At the r2SCAN on HSE06 geometries level, a substitutional gold impurity at the silicon site in 3C-carborundum (3C polytype, charge +2, spin 1/2, about C3v symmetry, nucleus: C with 4 Si at 1.87 to 1.89 Å, 2.93 Å from the atom with the most spin, mean of 3 alike) (remark: in a test radical the isotropic part was over 25% off the all-electron value) shows an isotropic ¹³C hyperfine coupling constant of 13.2 MHz and a dipolar ¹³C hyperfine coupling constant T (A∥ = a_iso + 2T) of 4.26 MHz.